Simulation summary

formula	case	method	remark	thermodynamic charge transition level ε(0/-1) referenced to the GaN valence band maximum [eV]
H_i near the Si3N4/GaN interfaces (polar faces of GaN)	site in GaN, distance to interface 1 = 2.3 Å, GaN(0001) of Ga polarity next to Si3N4, q = +1: bound to 1 N, q = -1: bound to 2 Ga	TASK	one site in one model; a metastable level in HSE06; the same calculation in HSE06 missed its lab check	1.34